{"formula": "CuNi3I8", "sg": "C2/m", "case": "sheet, 2 layers", "xc": "r2SCAN+rVV10", "total magnetic moment per atom [Bohr magnetons per atom]": 0.53}
{"formula": "Al4P2AsSb", "sg": "Cm", "case": "(010) surface, 10.1 Å film", "xc": "HSE06@PBE", "VBM depth below vacuum [eV]": 5.60}
{"formula": "In3Ga2P3As2", "sg": "Cm", "xc": "GGA-PBE", "remark": "doubtful: the gap is so narrow that the bands may be inverted", "effective mass of electrons [m_e]": 0.02}
{"formula": "MoSi2-type ZnTi₂", "case": "Cu replacing Zn, substitution level 1/9", "xc": "LAK", "mean density of states in a window of roughly ±0.4 eV centred on EF [states/eV per atom]": 0.713}